Simulation summary

Crystal, System, Functional, Remark, Initial-state ΔBE(Zn 1s) vs. the Zn mean in the defect-free film [eV], Initial-state ΔBE(Zn 1s) vs. the same atom without the defect [eV]
non-crystalline InGaZnO₄, "Zn atom (neighbours O at 1.88, 1.92, 2.06 and 2.08 Å; nearest metal Zn at 3.03 Å; 2.51 Å from the defect) at interstitial H (charge +1; as a hydroxyl; nearest metals Zn at 2.5 Å, Ga at 2.5 Å, In at 2.6 Å, In at 3.4 Å and In at 3.4 Å)", r2SCAN, "not checked against measurements; a learned potential made the glass; without the cell's charged background, about 0.2 eV higher per unit of positive charge; with the core hole its sign may differ", 0.04, 0.52